DFT results

slab model of the orthorhombic Pca21 ZrO2 (100) surface (free-standing, 6 cation layers), polar direction c, 3 O → 2 N exchanges at a density of 1 per 26 Å² on each side / r2SCAN+rVV10 (remark: not checked against measurements) / surface energy γ (mean of both faces, relative to the crystal and free NH3 and H2O at 0 K) 5.51 J/m² / total energy referenced to the monoclinic (P21/c) bulk crystal and isolated NH3 and H2O at T = 0 K 1510.2 meV per cation / E_rel of the parent crystal (reference: bulk monoclinic P21/c) 34.8 meV per cation / reaction energy per 3 O replaced by 2 N in the bare film, consuming NH3 and releasing H2O (negative if favorable) 6.016 eV / absolute vacuum-level difference between the two surfaces 0.04 eV / ionisation potential shift relative to the clean slab (measured from the bulk valence band maximum, averaged over the two faces) -0.23 eV
Ir (fcc) sigma-7 (321)[-111] symmetric tilt grain boundary with Mn solute, Ir-site substitution, d = 2.5 Å from the GB plane, GB area per solute 0.83 nm² / r2SCAN (remark: this method missed its lab check) / segregation energy ΔE_seg from a bulk Ir substitutional site (negative if bound) 0.04 eV
sinoite (Si2N2O), oxygen divacancy, charge +2, atom: Si with 3 N at 1.75 to 1.77 Å, 1.4 Å from the defect / r2SCAN (remark: the vacancy's electrons may be shared out unevenly) / ground-state partial charge on silicon from Bader analysis 2.30 e / Δq_Bader(Si) relative to the pristine bulk -0.83 e
bare C54-TiSi2(001) versus amorphous HfO2 with 6.7 OH per nm², initial uptake of MoO2Cl2 after the inhibitor 3-hexyne (100 Pa; a full layer wherever it stays), precursor at 10 Pa / transition-state theory on optB88-vdW//r2SCAN+rVV10 (no better than guessing on published processes) (remark: r2SCAN+rVV10 missed its lab check on sticking probabilities; first steps on ideal surfaces, not a film's selectivity; one patch of a glass that a learned potential made; the limits are for a further step that takes 1 s or no time; the slab has a lower form; this approach missed its lab check on selectivity; uptake on TiSi2(001) may be too high) / lower bound of log10 of the TiSi2(001)-to-HfO2 uptake-rate ratio at 550 °C -5.8 / upper bound of the log10 uptake-rate ratio of TiSi2(001) to HfO2 at 550 °C 0.1
InGaZnO4 quenched into the amorphous state at 270 K ps⁻¹, O atom (bonded to 1 In and 2 Ga; to 2 In and 2 Ga without the defect; 3.65 Å from the defect) at interstitial H (charge +1; as a hydroxyl; nearest metals Zn at 2.4 Å, In at 2.6 Å, Ga at 2.6 Å, In at 2.8 Å and In at 2.9 Å) / HSE06 on r2SCAN geometries (remark: such values missed their lab check; a learned potential made the glass) / ¹⁷O quadrupole coupling constant (C_Q) 3.80 MHz
a-In–Ga–Zn–O with cation ratio In:Ga:Zn = 1:1:4, O atom (bonded to 1 In, 1 Ga and 2 Zn; 3.47 Å from the defect) at interstitial H (charge -1; as a hydroxyl; nearest metals Zn at 2.2 Å, Zn at 2.7 Å, In at 2.7 Å, Zn at 2.7 Å and Zn at 2.8 Å) / r2SCAN (remark: such values missed their lab check; a learned potential made the glass; it may ionize in a larger cell; metals trap two of the electrons, and in HSE06 such forms are almost never as stable as charge +1) / ¹⁷O quadrupole coupling constant (C_Q) 2.29 MHz / electric field gradient asymmetry parameter 0.47
Al3Sc (Pm-3m), substitutional Ge on the Al sublattice at an anti-phase boundary on (111), shift vector (1/2)[1-10], taking its bulk site as zero / PBEsol on rescaled r2SCAN geometries (VASP) (remark: not checked against measurements) / relative energy of the site adjacent to 8 Al and 4 Sc atoms at a distance of 1.1 Å from the middle of the fault -0.182 eV / relative energy of the site adjacent to 9 Al and 3 Sc atoms at a distance of 1.1 Å from the middle of the fault -0.078 eV
Ru2Al3 (I4/mmm), O bound to the Ru vacancy, nearest neighbors of O: 5 Al / r2SCAN / lowest of the three local vibrational mode energies of O (host atoms fixed) 38 meV / second-lowest of the three local vibrational mode energies of O (host atoms fixed) 38 meV / highest O vibrational frequency ħω in the rigid-lattice approximation 66 meV